Computed values

| Formula | Symmetry | System | Theory | Result |
|---|---|---|---|---|
| InAl5P2As4 | Pm | Cd substituting for In, 1 in 4 | HSE06 | calculated gap between filled and empty levels 0.000 eV |
| Zr-Mn-Bi compound Zr6MnBi2 | P-62m, hexagonal | - | PET-OMat-S (machine-learned potential) | volume 22.3 Å³/atom |
| Y4AsSe3 | I4/mmm | - | r²SCAN | lattice constant a 5.768 Å; lattice constant c 11.59 Å |
| La4Zn3Ga | R-3m | Y substituting for La (next to 1 Ga and 7 Zn), 1 in 16 | optPBE-vdW | density of states within about 0.4 eV of the Fermi level 0.961 states/eV per atom |